formula; space group; theory; atomic volume [Å³ per atom]
K2CN2; C2/m; HSE06; 18.3